formula & space group & case & functional & remark & result \\
\hline
polar orthorhombic (Pca21) ZrO2 with Al on 12.5% of the cation sites and F on 6.25% of the anion sites & - & stress-free, one quasi-random Zr28Al4O60F4 cell & r²SCAN+rVV10 & the polar phase is strongly distorted; a more distorted form of the stress-free polar phase is lower & F effective coordination number 1.9; mean bond distance of F to its bonded neighbours 2.049 Å \\
monoclinic hafnium(IV) oxide & P2$_{1}$/c & migration of the vanadium interstitial, path: the lowest for long-range travel along one line, charge +2 & DFT-HSE06 & not checked against measurements & migration barrier 2.59 eV \\